Simulation summary

hydroxylated (111)-oriented slab of bixbyite In₂O₃ with 3.4 bridged OH groups per nm², N atom (in C6H18N3Sn; bonded to 2 C and Sn, and to In of the surface; one of 2 alike) of the adsorbed product of the step O-H* + Sn(NMe2)4 → O-Sn(NMe2)3* + HNMe2, coverage 0.56 per nm²
functional: HSE06 ΔSCF on r2SCAN+rVV10 geometries
remark: not checked against measurements; the product may have lower forms
core-level N 1s binding-energy shift (relative to N bonded to 2 C and Sn in gaseous Sn(NMe2)4): -0.21 eV

amorphous phase of WO₃, reaction W-O + HF → W-F + H-O of one molecule with one W-O bond, at one 1.71 Å bond picked for a low transition state, with the attacked W bonded to 5 O, and the leaving O to 1 W
functional: transition-state theory on r2SCAN+rVV10
remark: not checked against measurements; a learned potential made the glass; its cells are open ones, with large voids; rough, as the saddle's unstable mode wasn't resolved; the attacked bond doesn't fully break; a higher saddle may lie on the way; no tunnelling or back reaction
log10 of the prefactor in s⁻¹ (including the zero-point term, 25 °C): 11.9
log10 of the prefactor in s⁻¹ (including the zero-point term, 400 °C): 11.6
log10 of the prefactor in s⁻¹ (including the zero-point term, 900 °C): 11.5

hexagonal gallium(III) nitride, (Cd(Ga)–Mn(Ga)) defect complex, charge -1, spin 2, about Cs symmetry, nucleus: Cd with 4 N at 2.17 to 2.22 Å, part of the defect, 3.1 Å from the atom with the most spin
functional: PBEsol on HSE06 geometries
remark: the isotropic part lacks core polarization
isotropic ¹¹¹Cd hyperfine coupling a: -14.9 MHz
axial ¹¹¹Cd hyperfine coupling b (A∥ = a + 2b): 0.19 MHz

GaP (F-43m) with 6.25% of the Ga atoms replaced by Sn (1.5×10²¹ cm⁻³), periodic array of neutral dopants, at the undoped r2SCAN lattice, no spin-orbit coupling
functional: r2SCAN
remark: the same calculation in HSE06 missed its lab check; the sampled k-points may miss some valleys
Fermi level above the valence band edge: 2.073 eV
optical effective mass of the electrons: 0.408 m_e
unscreened plasma energy: 2.28 eV

gas-phase dissociation MnCp(CO)(PH3) → MnCp(CO) + PH3
functional: B2GP-PLYP-D3(BJ)//ωB97X-D3(BJ)
remark: not checked against measurements; a ground state's spin is unsure; spin-contaminated
bond dissociation energy at 0 K: 0.82 eV

non-crystalline In-Ga oxide of metal composition In:Ga = 1:2, O atom (bonded to 2 In and 1 Ga; 2.66 Å from the defect) at interstitial H (charge -1; as a hydroxyl; nearest metals Ga at 2.4 Å, Ga at 2.4 Å, Ga at 2.5 Å, In at 2.6 Å and Ga at 3.1 Å)
functional: HSE06 on r2SCAN geometries
remark: such values missed their lab check; a learned potential made the glass; metals trap two of the electrons, and in HSE06 such forms are almost never as stable as charge +1; includes a lasting rearrangement of the glass
quadrupole coupling C_Q of ¹⁷O: 4.91 MHz

Zr(N(CH₃)₂)4 + CH₃ → Zr(CH₃NCH₂)(N(CH₃)₂)3 + CH₄ in the gas phase
functional: PW6B95-D3(BJ)//ωB97X-D3(BJ)
remark: the same calculation in ωB97M-V missed its lab check on activation energies
activation enthalpy at 298 K (from separated reactants, doublet path): 19.6 kJ/mol

ZnO (P63mc) with Ge on 2.08% of the Zn sites (8.8×10²⁰ cm⁻³), periodic array of neutral dopants, at the undoped r2SCAN lattice, site symmetry 3m
functional: r2SCAN
remark: not checked against measurements
change from spin-orbit coupling in the Fermi level's depth in the band (undoped host with as many electrons in rigid bands): 0.000 eV

N_O near the a-Al₂O₃/a-InGaZnO₄ interface, 0.6 Å into the amorphous InGaZnO4 from interface 2
functional: HSE06
remark: one site in one model; a metastable level; the glass itself may hold the carrier; includes a wider rearrangement of the stack; an unsure charge correction; its depth differs with its charge; this method missed its lab check
transition level above valence band of amorphous InGaZnO4 (+5/+4): 1.95 eV
transition level above valence band of amorphous InGaZnO4 (+4/+3): 2.55 eV

gas-phase dissociative electron attachment e⁻ + SbH2(OSiMe3) → SbH(OSiMe3) + H⁻
functional: ωB97M-V//ωB97X-D3(BJ)
remark: not checked against measurements
thermochemical threshold energy at 0 K: 1.93 eV

one Cs atom on a free-standing octahedral (1T) PtSe₂ monolayer missing one Se atom from the upper face and a nearest Se atom from the lower face, where it lands
functional: r2SCAN+rVV10
Bader charge of Cs: 0.86 e
Hirshfeld moment of Cs: 0.01 μB
net spin moment: 1 μB
shortest Cs-Pt distance: 3.73 Å

LaCl3(10-10), reaction La(dmae)2* + Cl* → La vacancy + LaCl(dmae)2(g) (dmae = 2-dimethylaminoethoxide) at a top La atom (originally bonded to 8 Cl), 1.96 nm² cell
functional: RPBE//r2SCAN+rVV10
remark: not checked against measurements
desorption energy of the etch product: 1.47 eV

cobalt (#225), interstitial C paired with Mn substituting for Co, 108-site supercell, 1.95 Å apart, sharing 4 host neighbours, C beside 5 Co, antiparallel moments
functional: r2SCAN
change in the relaxation volume on pairing: 0.4 Å³
largest displacement of a host atom: 0.15 Å
Bader charge of Mn: 0.61 e
shortest Mn-Co distance: 2.48 Å
displacement of Mn off the lattice site: 0.10 Å
Bader charge of C: -1.03 e

CHOH on Al/Ru-terminated RuAl(110)
functional: rev-vdW-DF2
shortest bond from adsorbate C to surface Ru: 2.02 Å
shortest bond from adsorbate C to surface Al: 2.43 Å
shortest bond from adsorbate O to surface Al: 1.98 Å
C-H bond length within the adsorbate: 1.10 Å
C-O bond length within the adsorbate: 1.55 Å
O-H bond length within the adsorbate: 0.98 Å

unbroken Si–N bond near the interface of nitrided SiO₂ on (110) silicon, 0.2 Å into the amorphous SiO2 from interface 1, total charge 0, reaction: Si-N + H2 → Si-H + H-N
functional: HSE06
remark: one path at one site in one model; may include a change elsewhere in the stack; not checked against measurements
forward barrier: 1.07 eV
reverse barrier: 1.89 eV
reaction energy (final less initial state): -0.81 eV

amorphous Ga-Zn oxide (Ga:Zn = 1:2), Zn atom (bonded to 4 O; 3.36 Å from the defect) at an O vacancy (charge 0; the missing O was bonded to 1 Ga and 2 Zn; nearest metals Zn at 1.3 Å, Ga at 1.6 Å, Zn at 1.7 Å, Zn at 3.4 Å and Ga at 3.5 Å)
functional: HSE06 on r2SCAN geometries
remark: such values missed their lab check; a learned potential made the glass
quadrupole coupling C_Q of ⁶⁷Zn: 28.0 MHz

a-In–Ga–Zn–O with cation ratio In:Ga:Zn = 4:1:1, O atom (bonded to 1 In, 1 Ga and 1 Zn; to 2 In, 1 Ga and 1 Zn without the defect; 2.71 Å from the defect) at interstitial H (charge -1; as a hydroxyl; nearest metals Ga at 2.5 Å, Ga at 2.5 Å, In at 2.6 Å, In at 2.7 Å and In at 2.8 Å)
functional: r2SCAN
remark: not checked against measurements; a learned potential made the glass; the structure isn't a minimum in HSE06; metals trap two of the electrons, and in HSE06 such forms are almost never as stable as charge +1; without the cell's charged background, about 0.2 eV higher per unit of positive charge; with the core hole its sign may differ
initial-state O 1s binding-energy shift (relative to its element's mean in the defect-free film): -0.08 eV
initial-state O 1s binding-energy shift (relative to the same atom without the defect): -0.42 eV

Ru(0001) with no preadsorbed species, band of the symmetric C-H stretch of CH3 bonded to N (one mode per cell) at the reacting site after the step NMe2* → NMe* + CH3* (earlier: NMe2 is adsorbed alone), 1.0 nm² cell
functional: r2SCAN+rVV10
remark: the product may have lower forms
mean length of the stretching bonds: 1.095 Å
Cartesian force constant between the bond's two atoms (along the bond): 29.1 eV/Å²

InAlP2 (P-4m2), interstitial Si
functional: r2SCAN
remark: the guest may have taken a host atom's site
Bader charge of the Si atom (defect charge +4): 2.02 e

gaseous Al(Me-amd)2, name: bis(N,N'-dimethylacetamidinato)aluminium
functional: ωB97M-V//ωB97X-D3(BJ)
remark: not checked against measurements
adiabatic electron affinity (the anion is rearranged): 0.42 eV

Ni(N,N,N',N'-tetramethylethylenediamine)(C₂H₅)Cl* + H* → Ni(N,N,N',N'-tetramethylethylenediamine)Cl* + C₂H₆* on Ni(111), tmeda: tetramethylethylenediamine
functional: harmonic transition-state theory on optB88-vdW//rev-vdW-DF2
remark: the same calculation in rev-vdW-DF2 missed its lab check on barriers; the barrier may be far too high, as the path may not begin at the reactant's lowest pose; only an estimate, as no saddle converged; further bonds break past the saddle
log10 of the forward rate constant in s⁻¹ (200 °C, per site at unit coverages): 7.0
log10 of the forward rate constant in s⁻¹ (300 °C, per site at unit coverages): 8.1
log10 of the forward rate constant in s⁻¹ (400 °C, per site at unit coverages): 8.9
log10 of the backward rate constant in s⁻¹ (300 °C, per site at unit coverages): -0.7

Mg1 Se8 Zn7 (#216), Ba(Zn), an ordered alloy, on the 4b site with 4 Se neighbours at a mean 2.47 Å
functional: r2SCAN with HSE06 band edges
highest stable charge: 1 e
lowest stable charge: 0.00 e

PdSi (Pnma), cleavage on the (100) plane, MnP-type structure, axes b < a < c, cut between atomic planes 0.83 Å apart, with Si outermost on both sides
functional: r2SCAN+rVV10 on r2SCAN geometries
remark: not checked against measurements
rigid work of separation (both faces together, unrelaxed): 4.13 J/m²
peak traction (in rigid separation, estimated at r2SCAN's peak opening): 26.8 GPa

Ni at the Rh Σ3 (112)[11̄0] symmetric tilt GB (fcc), substituting for Rh 1.4 Å from the boundary plane, one solute atom per 0.71 nm²
functional: r2SCAN
remark: this method missed its lab check
segregation energy from a substitutional site in bulk Rh (negative if bound): -0.13 eV

hexagonal La₂O₃(0001) hydroxylated to 10.0 OH groups/nm², N atom (in C12H29N3Ta; bonded to 2 C and Ta; one of 2 alike) of the adsorbed product of the step O-H* + Ta(NtBu)(NEt2)3 → O-Ta(NtBu)(NEt2)2* + HNEt2, coverage 0.83 per nm²
functional: r2SCAN on r2SCAN+rVV10 geometries
remark: one of several forms of this termination; the surface is metastable, as it has a lower form; the product may have lower forms; a little less sure, as it converged slowly
Bader charge of N (with the core hole, counting its charge): -1.18 e
adsorbate's gain of Bader electrons with the core hole (which overstates the charge transfer): 0.17

gaseous RuF2(CO)2, name: dicarbonyldifluororuthenium
functional: G0W0@ωB97X-D3(BJ)//ωB97X-D3(BJ)
remark: not checked against measurements; a ground state's spin is unsure
binding energy of occupied level 1 (counted from the highest, with levels of like energy grouped): 10.2 eV
binding energy of occupied level 2 (counted from the highest, with levels of like energy grouped): 12.1 eV
binding energy of occupied level 3 (counted from the highest, with levels of like energy grouped): 13.3 eV
binding energy of occupied level 4 (counted from the highest, with levels of like energy grouped): 13.6 eV
binding energy of occupied level 5 (counted from the highest, with levels of like energy grouped): 14.2 eV
binding energy of occupied level 6 (counted from the highest, with levels of like energy grouped): 14.6 eV

W-for-Al substitution at the Σ3 (112)[11̄0] STGB of L1₂-ordered Al₃Sc, 1.22 solute atoms per nm²
functional: LAK + Landauer transport
remark: the same calculation in r2SCAN missed its lab check on pure metals' clean boundaries; may not be converged
specific resistance added to the clean boundary's: 0.030 fΩ m²
specific resistance: 1.81 fΩ m²
mean electron reflection probability: 50.3 %
Landauer conductance per area: 0.2786 ×10¹⁵ S/m²

silicon vacancy close to the Si(001)/Al₂O₃ interface, 0.4 Å into the Si from interface 2, the lower (001) face of Si against Al2O3, at a site bonded to 2 O + 2 Si
functional: HSE06
remark: one site in one model; includes a wider rearrangement of the stack; not converged with the cell's size; this method missed its lab check
transition level above valence band of Si (0/-1): 0.56 eV
transition level below conduction band of Si (0/-1): 0.57 eV
transition level above valence band of amorphous Al2O3 (0/-1): 3.99 eV
transition level below conduction band of amorphous Al2O3 (0/-1): 1.45 eV
transition level above valence band of Si (-1/-2): 0.89 eV
transition level below conduction band of Si (-1/-2): 0.24 eV

Ag_i in amorphous LaAlO₃, charge -1, mean over cells' lowest sites
functional: r2SCAN
remark: this method missed its lab check; a learned potential made the glass
distance from Ag to its nearest atom: 2.42 Å

interstitial H near the interface of amorphous Al2O3 on ZnO(11-20), 0.8 Å into the ZnO from interface 1, bonded to 1 O at charge +1, bonded to 2 Zn at charge -1, Fermi level at the VBM of ZnO, against H2 molecules
functional: HISS
remark: one site in one model; not converged with the cell's size; its depth differs with its charge; not checked against measurements
formation energy (charge +1): -2.83 eV

hydroxylated monoclinic HfO2(-111), with 2.3 terminal OH, 2.3 bridging OH and 2.3 H2O per nm², Br atom (bonded to Hf of the surface; accepting 2 H bonds from O) of reacted HBr (split into Br (on Hf) and H (on O)), coverage 0.76 per nm²
functional: HSE06 ΔSCF on r2SCAN+rVV10 geometries
remark: not checked against measurements; other products may be lower
core-level Br 3d5/2 binding-energy shift (relative to Br bonded to H in gaseous HBr): -4.06 eV

(V_O + F) complex near the interface of a HfO₂/SiO₂ stack on a Si(001) substrate (model 2), 0.0 Å into the Si from interface 1, the upper (001) face of Si against SiO2
functional: HSE06
remark: one site in one model; not checked against measurements
binding energy (positive if bound) relative to a free F atom (charge 0 before and after): 3.83 eV
binding energy (positive if bound) relative to a free F atom (Fermi level at the VBM of Si): 4.86 eV
binding energy (positive if bound) relative to a free F atom (Fermi level at mid-gap of Si): 4.30 eV
binding energy (positive if bound) relative to a free F atom (Fermi level at the CBM of Si): 4.35 eV